DFT results

At the DFT-LDA level, orthorhombic SnPbBi2O4Cl2 (Amm2, No. 38) shows an average volume per atom of 18.0 Å³ per atom.